Computed values

Crystal, Symmetry, System, Functional, Remark, Result
Rh-Zn compound RhZn, Pm-3m, -, r2SCAN + Boltzmann transport with electron-phonon scattering, this method missed its lab check, "phonon-limited resistivity at 295 K 4.45 μΩ cm; electron mean free path at 295 K, as ρλ over the phonon-limited resistivity 16.5 nm"
reaction Ru(C6H6)(chd)* → Ru(cyclo[CH2CHCHCHCHCH])(C6H6)* + H* on Ru(0001) precovered with 7.5 O per nm², -, "1.59 nm² cell, chd: 1,3-cyclohexadiene", rev-vdW-DF2, -, C-H distance in the transition state (breaking bond) 1.73 Å; magnitude of the transition state's imaginary frequency (rigid slab) 694 cm-1; net Bader charge on the adsorbate in the transition state 0.25 e; zero-point correction to the forward barrier -0.16 eV
a-InGaZnO4, -, "Zn atom (bonded to 4 O at 1.92 to 2.11 Å), defect-free, melt-quenched sample 1", r2SCAN with semicore states, such values missed their lab check; a learned potential made the glass, quadrupole coupling C_Q of ⁶⁷Zn 16.3 MHz
the fcc Cu(001) / 15.6 O atoms per nm² / fcc Cu(001) junction, -, "listed from the bottom up, close-packed rows parallel", r2SCAN meta-GGA, an idealized interface; a lower structure may exist, net Bader charge per area of the O -17.3 e/nm²
amorphous In-Ga-Zn oxide (In:Ga:Zn = 1:3:6), -, "Ga atom (neighbours O at 1.81, 1.84 and 1.90 Å; nearest metal Ga at 2.73 Å; 1.64 Å from the defect) with the most spin in its sphere at an O vacancy (charge +1; the missing O was bonded to 2 Ga and 1 Zn; nearest metals Ga at 1.6 Å, Ga at 1.8 Å, Zn at 2.5 Å, Ga at 3.4 Å and Zn at 3.5 Å)", r2SCAN meta-GGA, not checked against measurements; a learned potential made the glass; this method's Ga and In couplings were 30 to 70% too small in two measured radicals; the isotropic part lacks core polarization; this form is never the stable one in HSE06, isotropic ⁶⁹Ga hyperfine coupling 919 MHz; principal ⁶⁹Ga hyperfine value (smallest in size) 856 MHz; principal ⁶⁹Ga hyperfine value (middle in size) 859 MHz; principal ⁶⁹Ga hyperfine value (largest in size) 1042 MHz
"GeCl4 on unpassivated CoSi2(111), Si-Co-Si trilayer-terminated", -, "adsorbed without dissociation, 0.91/nm²", vdW-DF2, "not checked against measurements; at best metastable, as a reacted form is lower in r2SCAN+rVV10", adsorption energy (negative if bound) -0.42 eV
SiH2Br adsorbed on Si-terminated NbSi2(10-12), -, -, r2SCAN+rVV10//rev-vdW-DF2, "the same calculation in rev-vdW-DF2 missed its lab check; some starts fell apart, so it may be short-lived", "formation energy (against SiH4(g), HBr(g) and H2(g)) -1.90 eV"
diamond (C), -, "substitutional Re impurity, lowest-energy structure taken separately for each charge", HSE06 hybrid DFT, -, transition level above valence band (0/-1) 3.23 eV; pressure coefficient of the transition level's height above the valence band (0/-1) 1 meV/GPa; pressure coefficient of the transition level's depth below the conduction band (0/-1) 4 meV/GPa
monoclinic HfO2, -, "C–H complex (C(O)–H(i)), charge 0, spin 1/2, on the O site with 3 Hf at a mean 2.08 Å, about C1 symmetry, nucleus: O with 4 Hf at 2.16 to 2.28 Å, 2.88 Å from the atom with the most spin", DD-PBE0 on HSE06 geometries, this charge is never the stable one, isotropic ¹⁷O hyperfine coupling a -10.2 MHz; axial ¹⁷O hyperfine coupling b (A∥ = a + 2b) -3.40 MHz; net spin on the atom (in its Voronoi cell) 0.023 electrons
NH2 adsorbed on Mo(110) precovered with 10.7 F per nm², -, 1.12 nm² cell, rev-vdW-DF2, this method missed its lab check on clean surfaces; the layer has a lower arrangement that the search missed, formation energy (against NH3(g) and H2(g)) -1.16 eV; change in adsorption energy from the clean surface (positive if weaker) 0.08 eV
process HCl + Ge(OH)2(SiH3)2 → GeCl(OH)2(SiH3) + SiH4 in the aqueous phase, -, "undissociated solutes at 1 mol L⁻¹ in pure water, no explicit solvent molecules", r2SCAN-D4/SMD//B3LYP-D4, checked against only a few measurements, Gibbs energy of reaction at 25 °C -78.2 kJ/mol
neutral Ne atom interacting with a neutral Mg atom in vacuum, -, "lowest-lying state found, measured from the free-atom dissociation limit", scalar-relativistic MP2, not checked against measurements, interaction energy (1.4 Å apart) 5.015 eV; interaction energy (1.5 Å apart) 3.378 eV; interaction energy (1.6 Å apart) 2.372 eV; interaction energy (1.8 Å apart) 1.323 eV; interaction energy (2 Å apart) 0.831 eV; interaction energy (2.2 Å apart) 0.548 eV
amorphous indium-zinc oxide (1:3 In:Zn), -, "In atom (with a share of the trapped electrons; neighbours O at 2.20, 2.21, 2.32 and 2.32 Å; nearest metal Zn at 2.87 Å; 1.9 Å from the defect) at an O vacancy (charge 0; the missing O was bonded to 1 In and 3 Zn; nearest metals Zn at 1.7 Å, In at 1.9 Å, Zn at 1.9 Å, Zn at 2.2 Å and Zn at 3.0 Å)", HSE06 on r2SCAN geometries, "such values missed their lab check, which had only other elements; a learned potential made the glass; it may ionize in a larger cell", quadrupole coupling C_Q of ¹¹⁵In -234 MHz; field-gradient asymmetry η 0.76
gaseous In2(OtBu)6 in the saturated vapor over solid In2(OtBu)6, -, "molecular crystal, space group P-1, 1 formula unit per primitive cell, an ordered model of a disordered crystal", r2SCAN-D4//rev-vdW-DF2, "the same calculation in rev-vdW-DF2 missed its lab check on differences between like compounds; melting and decomposition are ignored; this method overstates metal-organics' vapor pressures, on average over tenfold; a very soft mode may overstate the entropy and pressure", mole fraction (at the temperature where the vapor pressure is 1 Torr) 1
hydroxylated m-ZrO2(-111) with 4.5 bridging OH/nm², -, "reaction O-H* + Ru(tmm)(CO)3 → O-Ru(CO)3(tmm·H)* (Ru(tmm)(CO)3 = tricarbonyl(trimethylenemethane)ruthenium) at a full inhibitor layer of trimethoxy(propyl)silane (bound by Si(nPr)(OMe)3 + H* → SiC5H13O2* + CH4O; 2.3 per nm²), A = 1.33 nm², P = 10 Pa", transition-state theory on HSE06-D3(BJ)//r2SCAN+rVV10, "not checked against measurements; from a constrained structure, not a true saddle; with estimated vibrations", Arrhenius activation energy of the reaction from the adsorbed state (250 °C) 3.76 eV; log10 of the rate constant of the reaction from the adsorbed state in s⁻¹ (250 °C) -23.0; log10 of the reaction probability per collision (250 °C) -36.1
Al(CH3CH(CH2)CH3)3F* on Al-terminated RuAl(100), -, -, optB88-vdW//rev-vdW-DF2, the same calculation in rev-vdW-DF2 missed its lab check, "formation energy (against Al(s), CH4(g), HF(g) and H2(g)) 3.15 eV"